Computed values

When a neutral calcium self-interstitial (Caᵢ) in Ca₄Sb₂S in No. 122 (28-site supercell, all Δμ = 0 relative to the elemental phases) is calculated with AM05 (remark: doubtful: it includes the strain energy of another functional's geometry), the formation energy is 2.65 eV. When a neutral Hf-on-Ni antisite in HfPt2NiSi4 in Pm (32-atom cell, from the pure elements) is calculated with PBEsol, the formation energy is 0.66 eV. When a neutral bismuth-on-silver antisite (BiAg) (site 2 of 2) in Ag₃BiTe₄ (silver bismuth telluride) in No. 12 (24-site supercell, all Δμ = 0 relative to the elemental phases) is calculated with PET-OMat-S (machine-learned potential), the formation energy is -0.24 eV. We ran r2SCAN on a neutral vacancy on the zirconium sublattice (VZr) in intermetallic ZrZnGa₂ in No. 123 (32-site supercell, all Δμ = 0 relative to the elemental phases) (remark: doubtful) and found that its formation energy is 2.58 eV. We ran LDA on a neutral indium-on-scandium antisite (InSc) (site 2 of 4) in Sc₄In₃N₇ (scandium indium nitride) in No. 44 (28-site supercell, all Δμ = 0 relative to the elemental phases) (remark: doubtful: it includes the strain energy of another functional's geometry) and found that its formation energy is 4.39 eV. We ran PBEsol on a neutral vacancy on the zinc sublattice (VZn) in ZnInGeN₃ in No. 4 (36-site supercell, all Δμ = 0 relative to the elemental phases) and found that its formation energy is 5.02 eV. When a neutral hafnium-on-zirconium antisite (HfZr) in HfZrSe₂Te₂ in No. 164 (48-site supercell, all Δμ = 0 relative to the elemental phases) is calculated with HSE06+D3(BJ) (remark: doubtful: it includes the strain energy of another functional's geometry), the formation energy is 0.12 eV. We ran MACE-MPA-0 (machine-learned potential) on a neutral vacancy on the barium sublattice (VBa) (11-fold site) in Ba₂SiS₄ in No. 11 (28-site supercell, all Δμ = 0 relative to the elemental phases) and found that its formation energy is 5.93 eV. When a neutral vacancy on the platinum sublattice (VPt) (site 3 of 3) in intermetallic Pt₅Pd in No. 123 (supercell of 24 atoms, under platinum-rich conditions) is calculated with GAM (remark: doubtful: it includes the strain energy of another functional's geometry), the formation energy is 0.96 eV. When a neutral magnesium-on-molybdenum antisite (MgMo) in MgMo₂Si₂ (magnesium molybdenum silicide) in No. 127 (30-site supercell, all Δμ = 0 relative to the elemental phases) is calculated with PBEsol, the formation energy is 2.02 eV. We ran HSE06 on a neutral F interstitial in La2CdZnAs2O2 in P-4m2 (32-atom cell, from the pure elements) (remark: doubtful: it includes the strain energy of another functional's geometry) and found that its formation energy is -2.07 eV. When a neutral Te vacancy (site 4 of 4) in Pb8STe7 in P-1 (32-atom cell, from the pure elements) is calculated with HSE06, the formation energy is 2.24 eV. When a neutral vacancy on the zirconium sublattice (VZr) (site 1 of 3) in Zr₃Ta₂Ti₃Si₈ (zirconium tantalum titanium silicide) in No. 6 (32-site supercell, all Δμ = 0 relative to the elemental phases) is calculated with r2SCAN+SOC (remark: doubtful: it includes the strain energy of another functional's geometry), the formation energy is 3.36 eV. We ran SevenNet-l3i5 (machine-learned potential) on a neutral interstitial oxygen atom (Oᵢ) in intermetallic ScPt₇ in No. 225 (supercell of 32 atoms, under platinum-rich conditions) and found that its formation energy is 0.52 eV. When a neutral O vacancy (site 3 of 4) in ScCu4Ga3O8 in P2/m (32-atom cell, from the pure elements) is calculated with r2SCAN, the formation energy is 5.28 eV. When a neutral In vacancy in Zr6RuIn in R-3 (32-atom cell, from the pure elements) is calculated with r2SCAN+D3(BJ) (remark: doubtful: it includes the strain energy of another functional's geometry), the formation energy is 3.90 eV.